crystal	symmetry	theory	remark	result
P63/mmc C(0001) on P4/nmm PrSF(001)	-	r²SCAN+rVV10 with HSE06 band edges	this method failed a lab check: a barrier's change between two metals on one substrate; 4f levels left out	Ec − EF at the interface 0.0950 eV; EF − Ev at the interface 1.98 eV
HfO2(010) [Pbca]/cubic BN(100) heterostructure	-	r²SCAN+rVV10 with HSE06 band edges	-	hole barrier from HfO2 into BN -1.85 eV; electron barrier from BN into HfO2 -1.63 eV
cubic SiGe(110)/SiC(110) [F-43m] heterostructure	-	r²SCAN+rVV10 with HSE06 band edges	-	hole barrier from SiGe into SiC 1.77 eV; electron barrier from SiC into SiGe 0.554 eV
cubic Pt(110)/orthorhombic YCuS2(001) stack, coincidence cell 2	-	r²SCAN+rVV10	-	shortest nearest-neighbour distance across the interface 2.30 Å; interfacial dipole 0.407 eV
tetragonal VNi3(101)/cubic AlAs(110) stack, coincidence cell 2	-	r²SCAN+rVV10	this method failed a lab check: work of separation	interfacial work of separation 3.40 J m-2
cubic PtSn2(110)/orthorhombic KO(010)	-	r²SCAN+rVV10 with HSE06 band edges	this method failed a lab check: a barrier's change between two metals on one substrate	Ec − EF at the interface 3.31 eV; EF − Ev at the interface 0.926 eV
Se in Cu at 650 K	-	r²SCAN	-	free energy of grain boundary segregation -0.807 eV; segregation energy at the most favorable site -1.11 eV; lattice volume expansion per solute atom 7.65 Å³
ZnGaPS	#160	an estimate of the branch point (r²SCAN+rVV10)	-	charge neutrality level (CNL) measured from the top of the valence band 0.76 eV
tetragonal ZnIn2Te4(100)/tetragonal AlInP2(001) [zincblende (100)] heterostructure	-	r²SCAN+rVV10 with HSE06 band edges	-	hole barrier from ZnIn2Te4 into AlInP2 -0.0203 eV; electron barrier from AlInP2 into ZnIn2Te4 -0.761 eV
tetragonal PaAs2(001)/cubic ScF3(110) stack, coincidence cell 2	-	r²SCAN+rVV10	this method failed a lab check: work of separation	interfacial work of separation 0.729 J m-2
HfSc/ZrO2 interface	-	r²SCAN	a learned potential made the glass; this method failed a lab check: effective work function on HfO₂	effective work function 3.61 eV
monoclinic MgWO4(110)/cubic Rb2TeCl6(110) stack	-	r²SCAN+rVV10	-	interfacial work of separation 0.470 J m-2; shortest nearest-neighbour distance across the interface 2.40 Å; interfacial dipole 1.11 eV
tetragonal V5Si3(100)/cubic CaO(100)	-	r²SCAN+rVV10 with HSE06 band edges	this method failed a lab check: a barrier's change between two metals on one substrate	Ec − EF at the interface 1.10 eV; EF − Ev at the interface 4.21 eV
Fm-3m GdSb(100) on Fm-3m ZrN(100), fit 2	-	r²SCAN+rVV10	-	interfacial work of separation 1.49 J m-2; shortest nearest-neighbour distance across the interface 2.66 Å; work function difference (GdSb minus ZrN) 1.94 eV
Pm-3m LaMg(111) on P63/mmc Ti2AlC(0001)	-	r²SCAN+rVV10	-	interfacial work of separation 2.43 J m-2; shortest nearest-neighbour distance across the interface 2.48 Å; work function difference (LaMg minus Ti2AlC) -2.40 eV
I4/mmm Ba2HfS4(110) on P63/mmc WSe2(0001)	-	r²SCAN+rVV10	-	interfacial work of separation 0.217 J m-2; shortest nearest-neighbour distance across the interface 3.12 Å; interfacial dipole 0.0170 eV
cubic Pd(110)/cubic BeS(110) stack	-	r²SCAN+rVV10	this method failed a lab check: work of separation	interfacial work of separation 1.49 J m-2
Pbcn FeAl3Si2(001) on P-4m2 CdZnTe2(112) [zincblende (110)], fit 4	-	r²SCAN+rVV10	this method failed a lab check: work of separation	interfacial work of separation 1.23 J m-2
cubic Mo3Al2C(110)/rhombohedral LiPb(01-12) stack	-	r²SCAN+rVV10	-	interfacial work of separation 1.95 J m-2; shortest nearest-neighbour distance across the interface 2.62 Å; work function difference (Mo3Al2C minus LiPb) 0.380 eV
cubic NdS(100)/monoclinic Li3TaO4(010) stack	-	r²SCAN+rVV10	this method failed a lab check: work of separation	interfacial work of separation 0.700 J m-2
two-layer PtS2	-	r²SCAN+rVV10	this method failed a lab check: work of separation	work of adhesion 0.328 J m-2
InSe(0001) [P6_3/mmc]/cubic GaAs(111)A stack, coincidence cell 2	-	r²SCAN+rVV10	-	interfacial work of separation 0.367 J m-2; shortest nearest-neighbour distance across the interface 2.97 Å; interfacial dipole -0.247 eV
cubic TlBr(110)/rhombohedral Bi2Te3(0001) heterostructure	-	r²SCAN+rVV10 with HSE06 band edges	-	hole barrier from TlBr into Bi2Te3 -0.389 eV; electron barrier from Bi2Te3 into TlBr 1.20 eV
orthorhombic TiGe2(111)/cubic AgI(110) stack	-	r²SCAN+rVV10	this method failed a lab check: work of separation	interfacial work of separation 0.498 J m-2